{"formula": "the Σ41 (910)[001] symmetric tilt grain boundary in fcc Al", "xc": "r²SCAN", "shortest Al-Al distance [Å]": 2.61}